Computed values

Crystal & Symmetry & Case & Theory & Remark & CBM effective mass [m_0] \\
\hline
CdTe$_3$Zn$_2$ & C222$_1$ & biaxially strained by +0.75% in the (100) plane & DFT-r2SCAN & - & 0.10 \\
HfOS & P213 & - & DFT-PBEsol & - & 0.89 \\
AlBGa$_2$N$_4$ & Cm & P = 1.5 GPa & vdW-DF-cx & - & 0.30 \\
Al7Ga2P3As6 & Cm & - & GLLB-SC & doubtful & 0.34 \\
In$_2$LaO$_6$Y & P3m1 & - & mBJ & - & 0.48 \\
Mo$_3$S$_4$Se$_4$W & Pm & - & rev-vdW-DF2 & - & 0.65 \\
Mg3Zn2Cd3Se8 & Pm & on the lattice of Mg3Zn2Cd3S8 & DFT (LDA) & - & 0.10 \\
AlGa$_2$In$_2$N$_6$Sc & Cm & - & DFT (LDA) & - & 0.20 \\
AgLiNbO$_6$Ta & R3 & - & DFT-PBEsol & doubtful & 1.29 \\
GeSb$_2$Se$_2$Te$_2$ & - & ultrathin sheet, both in-plane lattice constants changed by +1.5% & RPBE & - & 0.12 \\
Ge4Se3Te & Pm & - & r2SCAN+rVV10 & - & 0.29 \\
CsI$_6$PtRb & F$\bar{4}$3m & biaxially strained by -0.8% in the (111) plane & AM05 & - & 0.36 \\
AlInO$_3$ & R3 & biaxially strained by +1.5% in the (0001) plane & GLLB-SC & - & 0.34 \\
Cl$_4$INa$_5$ & P4/mmm & - & DFT (LDA) & - & 0.35 \\
HfO$_3$Zn & R3c & biaxially strained by +1% in the (11$\bar{2}$0) plane & DFT-PBE & - & 0.38 \\
Ba3MgNb2O9 & P-3m1 & -1.2% uniaxial strain along [0001] & DFT (LDA) & - & 0.70 \\
AlAs$_2$Ga$_2$P & Imm2 & biaxially strained by +1% in the (001) plane & RPBE & - & 0.06 \\
BiLi$_2$O$_6$P & R3 & - & AM05 & - & 0.54 \\
C$_{10}$GeSi$_8$Sn & R3m & - & GFN1-xTB (tight binding) & - & 0.83 \\
BaHfO$_7$Ti$_2$ & Imma & P = 4 GPa & DFT-r2SCAN & doubtful: the result may have an error that comes from the set-up or the analysis & 0.95 \\
Cl$_6$PbSi & C2 & uniaxial strain ∥ [100]: +1.2% & RPBE+D3 & doubtful & 1.99 \\
InN$_2$Sc & Cm & uniaxial strain ∥ [100]: -2.4% & DFT-PBE & doubtful & 0.36 \\
AlO$_6$Sr$_2$Ta & P4/mmm & biaxially strained by +1.5% in the (001) plane & DFT-PBE & doubtful & 0.44 \\
BaI$_2$O$_2$Zr & P4mm & - & DFT-r2SCAN & - & 0.72 \\
HfO$_4$Ti & Cmmm & biaxially strained by +0.8% in the (001) plane & DFT (LDA) & - & 0.90 \\
hexagonal BN & - & P = 2 GPa & r2SCAN+rVV10 & - & 0.48 \\
BrCl$_2$Cs$_3$ & Immm & - & DFT-PBEsol & - & 0.39 \\
HfN$_2$Sn & Ima2 & - & DFT-PBEsol & - & 0.42 \\
BiNbO$_6$Sr$_2$ & Pmm2 & - & DFT-PBEsol & - & 1.77 \\
Cl$_6$K$_2$SnSr & P4/mmm & - & DFT-PBE & - & 0.29 \\
SeTe$_7$W$_4$ & P3m1 & uniaxial strain ∥ [1$\bar{1}$00]: -2% & revTPSS & doubtful & 0.45 \\
MgCd2Se3 & P21 & - & mBJ & - & 0.22 \\